First-principles data

## Sr₂AgZn intermetallic in Amm2, orthorhombic
HSE results
S-wave velocity of the polycrystalline material: 1.475 km s⁻¹
θD from the mean sound velocity: 153.7 K

## Mg4Ag5PdSn2 in Cm
PET-MAD-S 1.6 (machine-learned potential) results
S-wave velocity of the polycrystalline material: 1.749 km s⁻¹
θD from the mean sound velocity: 222.5 K

## ordered Sr₀.₅Ca₀.₅S₃ in P-4, tetragonal
BEEF-vdW results
S-wave velocity of the polycrystalline material: 2.266 km s⁻¹
θD from the mean sound velocity: 267.5 K

## In₅N₂PSb₂ in Cm, monoclinic
SevenNet-l3i5 (machine-learned potential) results
S-wave velocity of the polycrystalline material: 1.691 km s⁻¹
θD from the mean sound velocity: 195.4 K

## ordered Si₀.₅Ge₀.₅ in P-3m1, trigonal
GGA-PBEsol results
S-wave velocity of the polycrystalline material: 3.674 km s⁻¹
θD from the mean sound velocity: 437.3 K

## LiAuPbTe2 in P2/c
GGA-PBEsol results
S-wave velocity of the polycrystalline material: 1.110 km s⁻¹
θD from the mean sound velocity: 121.9 K

## PtCu₃ intermetallic in P6₃/mmc, hexagonal
GGA-PBEsol results
S-wave velocity of the polycrystalline material: 2.072 km s⁻¹
θD from the mean sound velocity: 300.8 K

## ordered BaSi₀.₂₅Ge₀.₇₅O₃ in P1, triclinic
HSE results
S-wave velocity of the polycrystalline material: 2.385 km s⁻¹
θD from the mean sound velocity: 307.9 K

## La₃Y₃MgIn₂Al₃ in Imm2, orthorhombic
PET-OMat-S (machine-learned potential) results
S-wave velocity of the polycrystalline material: 2.286 km s⁻¹
θD from the mean sound velocity: 252.1 K

## Sr2ZnCdO2Se2 in Cm
GGA-PBEsol results
S-wave velocity of the polycrystalline material: 2.186 km s⁻¹
θD from the mean sound velocity: 260.7 K

## Ga₂O₃ (gallium(III) oxide) in R3m, rhombohedral
r²SCAN results
S-wave velocity of the polycrystalline material: 3.711 km s⁻¹
θD from the mean sound velocity: 569.7 K
measured: Ga2O3 (C2/m): Debye temperature 738 K

## ordered Ca₂AsCl₀.₅Br₀.₅ in P2/m, monoclinic
GGA-PBEsol results
S-wave velocity of the polycrystalline material: 2.500 km s⁻¹
θD from the mean sound velocity: 277.0 K

## ordered Mg₀.₅Cd₀.₅O in Pmmn, orthorhombic
GGA-PBEsol results
S-wave velocity of the polycrystalline material: 3.369 km s⁻¹
θD from the mean sound velocity: 499.2 K

## gallium aluminum antimonide GaAl₆Sb₇ in I-4m2, tetragonal
GGA-PBEsol results
S-wave velocity of the polycrystalline material: 2.578 km s⁻¹
θD from the mean sound velocity: 277.6 K

## Ba₂Ca₆Zn₃Ag intermetallic in I4mm, tetragonal
PET-OMAD-S (machine-learned potential) results
S-wave velocity of the polycrystalline material: 1.993 km s⁻¹
θD from the mean sound velocity: 207.7 K

## EuSnSeTe in R-3m
r²SCAN results
S-wave velocity of the polycrystalline material: 1.992 km s⁻¹
θD from the mean sound velocity: 209.4 K

## Zn₄AsPN₆ in Cm, monoclinic
PET-OMAD-S (machine-learned potential) results
S-wave velocity of the polycrystalline material: 3.901 km s⁻¹
θD from the mean sound velocity: 582.4 K

## AgCuGa2Te2S2 in C2
PET-MAD-S 1.6+D3(BJ) (machine-learned potential) results
S-wave velocity of the polycrystalline material: 2.033 km s⁻¹
θD from the mean sound velocity: 236.6 K

## HgMgZnS₂Se in Pm, monoclinic
MACE-MPA-0+D3(BJ) (machine-learned potential) results
S-wave velocity of the polycrystalline material: 1.718 km s⁻¹
θD from the mean sound velocity: 201.4 K

## Ta₂PtPd intermetallic in Cmmm, orthorhombic
HSEsol results
S-wave velocity of the polycrystalline material: 2.567 km s⁻¹
θD from the mean sound velocity: 341.5 K

## beryllium mercury sulfide BeHgS₂ in Cm, monoclinic
GGA-PBEsol results
S-wave velocity of the polycrystalline material: 2.326 km s⁻¹
θD from the mean sound velocity: 290.9 K

## SnHf2SiO8 in Immm
r²SCAN results
S-wave velocity of the polycrystalline material: 3.758 km s⁻¹
θD from the mean sound velocity: 559.4 K

## potassium rubidium scandium telluride KRb₂Sc₃Te₆ in Cm, monoclinic
PET-OMat-S (machine-learned potential) results
S-wave velocity of the polycrystalline material: 1.928 km s⁻¹
θD from the mean sound velocity: 196.3 K

## CdZn₅STe₂Se₃ in Cm, monoclinic
PET-OMAD-S (machine-learned potential) results
S-wave velocity of the polycrystalline material: 2.092 km s⁻¹
θD from the mean sound velocity: 239.9 K